Simulation summary

Formula; Space group; Case; Method; Remark; Result
CO2 phase III; -; under biaxial strain of +2.25% in the (010) plane, other dimensions fixed; PET-MAD-S 1.6+D3(BJ) (machine-learned potential); -; "strain energy 0.985 meV atom⁻¹; ⟨σ∥⟩ (tension positive) 0.446 GPa"
orthorhombic Cd3CaO4; Cmmm; biaxial ε∥ = +0.5%, (001) plane; PET-MAD-S 1.6 (machine-learned potential); -; "strain energy 0.468 meV atom⁻¹; ⟨σ∥⟩ (tension positive) 1.099 GPa"
monoclinic Ge5C7; Cm; under biaxial strain of -3.6% in the (001) plane, other dimensions fixed; r2SCAN; doubtful; strain energy 42.23 meV atom⁻¹
trigonal SrMgZnF6; P312; under biaxial strain of +1% in the (0001) plane, other dimensions fixed; PBEsol; -; "strain energy 1.190 meV atom⁻¹; ⟨σ∥⟩ (tension positive) 1.728 GPa"
monoclinic Sr3WO6; C2/m; biaxial ε∥ = -1%, (010) plane; SevenNet-l3i5 (machine-learned potential); -; "strain energy 1.935 meV atom⁻¹; ⟨σ∥⟩ (tension positive) -2.037 GPa"
rhombohedral CoPd5; R32; biaxial ε∥ = -1%, (0001) plane; MEAM (force field); -; "strain energy 3.795 meV atom⁻¹; ⟨σ∥⟩ (tension positive) -4.506 GPa"
orthorhombic AlWTiHf2N5; Imm2; +1% strain applied along the [010] axis; PET-OMat-S (machine-learned potential); -; "strain energy 1.500 meV atom⁻¹; applied uniaxial stress (σ > 0 for tension) 4.525 GPa"
Sr2MgPd4Sb3; P-4m2; +3.6% biaxial strain in the (100) plane, other dimensions held; PBEsol; doubtful; strain energy 32.04 meV atom⁻¹